{"compound": "Ca-Zn-Al-Sn compound Ca2Zn4AlSn3", "space_group": "C222, No. 21", "method": "hybrid DFT (HSE06)", "remark": "doubtful", "near-Fermi-level density of states (DOS, window half-width ≈ 0.2 eV) [states/eV per atom]": 0.187}